crystal & functional & remark & result \\
\hline
C2H6 adsorbed on Al/Cu-terminated η2-CuAl(001) (axes b < c < a) & rev-vdW-DF2 & this method missed its lab check & adsorption energy, with more negative values meaning stronger binding -0.22 eV; E_f (vs. CH₄(g), H₂(g)) 0.49 eV \\
surface decomposition of SiBr₃CH₃* to SiBr₂CH₃* + Br* on the Si termination of Mo₅Si₃(110) & harmonic transition-state theory on rev-vdW-DF2 & this method missed its lab check on barriers; an adsorbed state has a lower form, perhaps behind a barrier; DFT didn't follow the whole path & log10 of the forward rate constant in s⁻¹ at 200 °C 8.8; log10 of the forward rate constant in s⁻¹ at 300 °C 9.4; log10 of the forward rate constant in s⁻¹ at 400 °C 9.9 \\